First-principles data

MgMn₄O₈ (R3̄m)
functional: r2SCAN+U
theoretical band gap: 0.39 eV

La₂PdAgZn₄ (Amm2)
functional: r2SCAN meta-GGA
volume-normalised absorption cross-section of a small spherical particle in water over 400–700 nm: 19 μm²/μm³
volume-normalised absorption cross-section of a small spherical particle in water over 700–1350 nm: 5.5 μm²/μm³

NASICON-type Ti₄Sn(PO₄)₆
functional: r2SCAN meta-GGA
number of 3p electrons per phosphorus atom in filled states: 1.0
P 3p-band center vs. VBM (occupied states): -5.54 eV
number of 2p electrons per oxygen atom in filled states: 5.0
O 2p-band center vs. VBM (occupied states): -3.25 eV

WMnPd6 (P4/mmm)
functional: r2SCAN meta-GGA
nearest-neighbour Pd–Pd distance: 2.72 Å
nearest-neighbour W–Pd distance: 2.72 Å
nearest-neighbour Mn–Pd distance: 2.76 Å

KGa(SeO3)2 (Pnma)
functional: r2SCAN meta-GGA
number of 4p electrons per selenium atom in filled states: 2.1
Se 4p-band center vs. VBM (occupied states): -4.74 eV
number of 2p electrons per oxygen atom in filled states: 4.9
O 2p-band center vs. VBM (occupied states): -2.52 eV

Sc4GeCBi (Cmcm)
functional: r2SCAN meta-GGA
average Bader charge of Sc: 1.55 e
average Bader charge of Ge: -2.10 e
average Bader charge of C: -2.29 e
average Bader charge of Bi: -1.79 e

MnCoRuGa (F4̄3m)
functional: r2SCAN meta-GGA
average Bader charge of Mn: 0.66 e
average Bader charge of Co: -0.15 e
average Bader charge of Ru: -0.82 e
average Bader charge of Ga: 0.31 e

RaOsO₃ (P6₃/mmc)
functional: r2SCAN meta-GGA
magnitude of the Os spin magnetic moment with spin-orbit coupling: 0.52 Bohr magnetons